hexagonal Cu1 K1 P1 (P63/mmc, hexagonal) / r²SCAN+rVV10 / energy width ΔE of the transparent range above the lowest plasmon resonance 0.10 eV / photon-energy span of the hyperbolic band 1.15 eV / CIE 1976 a,b chroma 44 / L* 66 / CIE a* 42 / b* (yellowness/blueness) 14
monoclinic Mo2 Na1 S4 (C2/m, monoclinic) / r2SCAN / energy width ΔE of the transparent range above the lowest plasmon resonance 0.05 eV / photon-energy span of the hyperbolic band 0.28 eV / CIE 1976 a,b chroma 2 / L* 64 / CIE a* -2 / b* (yellowness/blueness) 0.00
Li2In3 (I41/amd) / r2SCAN / energy width ΔE of the transparent range above the lowest plasmon resonance 0.00 eV / photon-energy span of the hyperbolic band 0.00 eV / CIE 1976 a,b chroma 15 / L* 72 / CIE a* -3 / b* (yellowness/blueness) -14
orthorhombic Ag1 Ba1 O2 (Cmcm, orthorhombic) / r²SCAN+rVV10 / energy width ΔE of the transparent range above the lowest plasmon resonance 0.31 eV / photon-energy span of the hyperbolic band 2.09 eV / CIE 1976 a,b chroma 27 / L* 65 / CIE a* 1 / b* (yellowness/blueness) 27
tetragonal Ag2 S2 Tl1 (I4/mmm, tetragonal) / r2SCAN / energy width ΔE of the transparent range above the lowest plasmon resonance 0.45 eV / photon-energy span of the hyperbolic band 0.00 eV / CIE 1976 a,b chroma 9 / L* 54 / CIE a* -7 / b* (yellowness/blueness) -5
hexagonal B1 Na1 Pt1 (P-6m2, hexagonal) / r2SCAN / energy width ΔE of the transparent range above the lowest plasmon resonance 0.00 eV / photon-energy span of the hyperbolic band 0.46 eV / CIE 1976 a,b chroma 39 / L* 62 / CIE a* 33 / b* (yellowness/blueness) -21
tetragonal Cu1 Na1 Te2 (P4/nmm, tetragonal) / r²SCAN+rVV10 / energy width ΔE of the transparent range above the lowest plasmon resonance 0.15 eV / photon-energy span of the hyperbolic band 2.03 eV / CIE 1976 a,b chroma 24 / L* 78 / CIE a* -5 / b* (yellowness/blueness) 23
cubic Au3 Sr4 (I-43d, cubic) / r2SCAN / energy width ΔE of the transparent range above the lowest plasmon resonance 0.21 eV / photon-energy span of the hyperbolic band 0.00 eV / CIE 1976 a,b chroma 1 / L* 88 / CIE a* -1 / b* (yellowness/blueness) 0.00
orthorhombic Se3 Zr2 (Immm, orthorhombic) / r²SCAN+D4 / energy width ΔE of the transparent range above the lowest plasmon resonance 0.00 eV / photon-energy span of the hyperbolic band 0.00 eV / CIE 1976 a,b chroma 16 / L* 54 / CIE a* 4 / b* (yellowness/blueness) -15
orthorhombic Al6 Li2 Pt3 (Immm, orthorhombic) / r2SCAN / energy width ΔE of the transparent range above the lowest plasmon resonance 0.00 eV / photon-energy span of the hyperbolic band 0.00 eV / CIE 1976 a,b chroma 72 / L* 88 / CIE a* -5 / b* (yellowness/blueness) 71
tetragonal Hf1 I1 (P4/nmm, tetragonal) / r2SCAN / energy width ΔE of the transparent range above the lowest plasmon resonance 0.00 eV / photon-energy span of the hyperbolic band 0.40 eV / CIE 1976 a,b chroma 6 / L* 62 / CIE a* -2 / b* (yellowness/blueness) -6
hexagonal Au1 C4 Rb1 (P6/mmm, hexagonal) / r²SCAN+rVV10 / energy width ΔE of the transparent range above the lowest plasmon resonance 0.41 eV / photon-energy span of the hyperbolic band 1.23 eV / CIE 1976 a,b chroma 10 / L* 54 / CIE a* -10 / b* (yellowness/blueness) -3